Calculated properties

GGA-PBEsol gives Mg2PdO4 (Cmmm, No. 65) (remark: without LO-TO splitting) a highest-frequency Γ mode without LO–TO splitting of 598 cm-1.
r²SCAN+rVV10 gives GeAs2Te4 (R-3m, No. 166) a formation enthalpy of 0.0 eV per atom.
HSE gives TiSi4C5 (R3m, No. 160) a theoretical E_g of 1.7 eV.
r²SCAN+rVV10 gives ZrTiSe2Te2 (P3m1) a formation enthalpy of -1.2 eV per atom.
DD-PBE0 predicts that Sr3SeTe2 (Immm, No. 71) has a theoretical E_g of 2.9 eV.
MS-B86bl gives HfZrCS (P-6m2, No. 187) a D(E) averaged from about 0.2 eV below to about 0.2 eV above E_F of 0.188 states/eV per atom.
r²SCAN predicts that Zr4O (Pm-3m, No. 221) has a D(E) averaged from about 0.2 eV below to about 0.2 eV above E_F of 0.689 states/eV per atom, a Drude plasma energy ħω_p averaged over directions of 4.742 eV and a direction-averaged resistivity scaling figure of merit (ρ_0λ) of 11.14 10⁻¹⁶ Ω m².
PET-OMat-S (machine-learned potential) gives La2PTe (P4/mmm, No. 123) an isotropic shear modulus μ (Hill approximation) of 32.68 GPa, a Hill Young's modulus E_H of 84.09 GPa, a C11 of 108.1 GPa, a C12 of 67.90 GPa, a C13 of 20.81 GPa and a C33 of 155.7 GPa.
GGA-PBEsol gives RhZnSn (F-43m) an electrical resistivity at 300 K of 12 μΩ-cm.
GGA-PBEsol predicts that Li2Ga (Cmcm) (-2% uniaxial strain along [010]) (remark: without LO-TO splitting) has a highest-frequency Γ mode without LO–TO splitting of 426 cm-1.
r²SCAN gives LiFePb2O6 (R3, No. 146) an a of 5.358 Å, a cell length c of 13.81 Å, a density of 8.319 g cm⁻³ and a mean NN distance of 1.952 Å.
GLLB-SC predicts that half-Heusler HfPdSn (F-43m) (+1.2% biaxial strain in the (111) plane) has a theoretical E_g of 0.2 eV.